First-principles data

formula, space group, system, functional, result
NiHf, P21/m, -, AM05, density of electronic states g(E) within roughly 0.2 eV on either side of the Fermi level 0.635 states/eV per atom; average electron speed at the Fermi level 3.086 10⁵ m/s
AuCdNi2, P4/mmm, +0.5% [100] uniaxial strain, BEEF-vdW, density of electronic states g(E) within roughly 0.2 eV on either side of the Fermi level 0.915 states/eV per atom; average electron speed at the Fermi level 2.908 10⁵ m/s; total energy per atom referenced to zero strain -0.027 meV/atom; applied uniaxial stress (σ > 0 for tension) 0.252 GPa